When an O vacancy near the interface of SiO2 on Si3N4 (model 2) (5.4 Å into the amorphous SiO2 from interface 1, at a site bonded to 2 Si) is calculated with DFT (r2SCAN) (remark: one site in one model; one charge is only metastable; its rebonding leaves an atom further out short of a bond; the same calculation in HSE06 missed its lab check), the transition level above valence band of amorphous Si3N4 (+2/0) is -0.33 eV.
We ran hybrid DFT (HSE06) on a-Al2O3/a-Si3N4 interface with a nearby nitrogen vacancy (layer: amorphous Si3N4, distance from interface 2: 5.2 Å, bonded atoms: 3 Si) (remark: one site in one model; a metastable level; this method missed its lab check) and found that its transition level above valence band of amorphous Si3N4 (-1/-2) is 3.26 eV, its transition level below conduction band of amorphous Si3N4 (-1/-2) is 1.19 eV, its transition level above valence band of amorphous Al2O3 (-1/-2) is 5.38 eV and its transition level below conduction band of amorphous Al2O3 (-1/-2) is 0.06 eV.